{"formula": "rhombohedral copper cobalt sulfide CuCoS2(11-20) surface", "sg": "R-3m", "case": "d_slab = 8.3 Å", "xc": "r2SCAN", "EA [eV]": 5.34}
{"formula": "PbSbO2I", "case": "film with its surfaces parallel to the (110) planes, film thickness ~11 Å, plane indexed on the ordered lattice, Br replacing the outermost I atoms", "xc": "HSE06", "EA [eV]": 3.10}
{"formula": "Sn5GeS6", "case": "2D sheet", "xc": "PBE0@PBE", "remark": "doubtful", "EA [eV]": 2.53}
{"formula": "monoclinic Cu2CdGeSTe3(010) surface", "sg": "Cm", "case": "d_slab = 8.4 Å", "xc": "r2SCAN", "EA [eV]": 4.07}
{"formula": "monoclinic strontium tellurate(001) surface", "sg": "C2/c", "case": "d_slab = 8.2 Å", "xc": "PBEsol", "EA [eV]": 4.44}
{"formula": "mercury zinc sulfide HgZnS2", "case": "film with its surfaces parallel to the (110) planes, thickness: approx. 8 Å, indexing: ordered cell", "xc": "r2SCAN", "EA [eV]": 4.27}
{"formula": "monoclinic strontium silver zirconium sulfide Sr2Ag2ZrS5(010) surface", "sg": "C2/m", "case": "d_slab = 3.9 Å", "xc": "LDA", "EA [eV]": 3.30}
{"formula": "rhombohedral InGa2BAs4(11-20) surface", "sg": "R3m", "case": "d_slab = 3.9 Å", "xc": "r2SCAN", "EA [eV]": 3.65}
{"formula": "La2ZnTiO6", "sg": "P21/c", "case": "(010) surface, 11.2 Å film", "xc": "BEEF-vdW", "EA [eV]": 3.03}
{"formula": "RbMgAgTe2", "case": "(100) film, about 9 Å thick, with Se for the outermost Te", "xc": "LDA+SOC", "EA [eV]": 3.16}
{"formula": "hexagonal Gd2O2S", "sg": "P-3m1", "case": "(10-11) surface, 5.9 Å film", "xc": "PBEsol", "EA [eV]": 1.76}
{"formula": "orthorhombic HgNO3I", "sg": "Pnma", "case": "2D sheet, 2L", "xc": "HSEsol", "EA [eV]": 3.98}
{"formula": "tetragonal Fr4OCl2(100) surface", "sg": "I4/mmm", "case": "d_slab = 8.7 Å", "xc": "HSE06", "EA [eV]": 1.56}
{"formula": "Sn3As2S6", "sg": "P-3", "case": "(10-11) surface, 13.2 Å film", "xc": "PBEsol", "EA [eV]": 3.59}
{"formula": "orthorhombic silver thioarsenate(100) surface", "sg": "Pmn21", "case": "d_slab = 7.7 Å", "xc": "PBEsol", "EA [eV]": 4.41}
{"formula": "monoclinic RhAsP(010) surface", "sg": "P21/c", "case": "d_slab = 11.8 Å", "xc": "SCAN+rVV10", "EA [eV]": 5.06}
{"formula": "ZrSSe", "sg": "Pmn21", "case": "sheet, 5 layers", "xc": "HSE06+D3", "remark": "doubtful", "EA [eV]": 5.05}
{"formula": "tetragonal Ba2Sr2P2O(100) surface", "sg": "I4/mmm", "case": "d_slab = 9.6 Å", "xc": "LDA", "EA [eV]": 1.77}
{"formula": "CsKNa2Te2", "sg": "P-3m1", "case": "(10-10) surface, 4.6 Å film", "xc": "AM05", "EA [eV]": 1.32}
{"formula": "In2Al3P4Sb", "sg": "R3m", "case": "(11-20) surface, 6.1 Å film", "xc": "r2SCAN", "EA [eV]": 4.78}
{"formula": "orthorhombic K3H2F(100) surface", "sg": "Immm", "case": "d_slab = 7.7 Å", "xc": "r2SCAN", "EA [eV]": 0.40}
{"formula": "Hf3S3Se2Te", "case": "sheet", "xc": "HSEsol", "EA [eV]": 4.84}
{"formula": "orthorhombic InAlPAs(010) surface", "sg": "Pmm2", "case": "d_slab = 10.2 Å", "xc": "HSE06", "EA [eV]": 4.11}
{"formula": "tetragonal indium aluminum nitride InAl4N5(100) surface", "sg": "I-4", "case": "d_slab = 10.6 Å", "xc": "r2SCAN+SOC", "EA [eV]": 4.86}
{"formula": "monoclinic thallium mercury bromide Tl2HgBr4(100) surface", "sg": "C2/m", "case": "d_slab = 11.8 Å", "xc": "r2SCAN", "EA [eV]": 3.91}
{"formula": "trigonal In2Ga2PSb3(11-20) surface", "sg": "P3m1", "case": "d_slab = 10.8 Å", "xc": "HISS+SOC", "EA [eV]": 3.67}
{"formula": "orthorhombic scandium indium gallium nitride Sc2In2GaN5(010) surface", "sg": "Immm", "case": "d_slab = 6.8 Å", "xc": "optB88-vdW", "EA [eV]": 3.83}
{"formula": "monoclinic nickel tungstate(010) surface", "sg": "P21/c", "case": "d_slab = 9.3 Å", "xc": "HSE06", "EA [eV]": 5.31}
{"formula": "Hf2TiS4Se2", "case": "2D sheet", "xc": "HSE06", "EA [eV]": 5.22}
{"formula": "CdInSbSe", "case": "film with its surfaces parallel to the (11-20) planes, film thickness ~9 Å, plane indexed on the ordered lattice, As replacing the outermost Sb atoms", "xc": "r2SCAN", "EA [eV]": 4.04}
{"formula": "tetragonal Ag3SiTe4(100) surface", "sg": "I-42m", "case": "d_slab = 12.3 Å", "xc": "PBEsol", "EA [eV]": 4.47}
{"formula": "monoclinic lanthanum sulfide(010) surface", "sg": "C2/m", "case": "d_slab = 12.6 Å", "xc": "HISS", "EA [eV]": 2.37}